Calculated properties

Formula & System & Theory & Remark & Isotropic ⁷⁵As hyperfine coupling a [MHz] & Axial ⁷⁵As hyperfine coupling b (A∥ = a + 2b) [MHz] \\
\hline
cubic gallium arsenide & H$_{\mathrm{i}}$-O$_{\mathrm{As}}$, charge +1, spin 1/2, about Cs symmetry, nucleus: As with 4 Ga at 2.45 to 2.46 Å, 2.45 Å from the atom with the most spin & HSE06 & this charge is never the stable one; the isotropic part lacks core polarization; in a test radical the isotropic part was over 25% off the all-electron value & 49.2 & 14.1 \\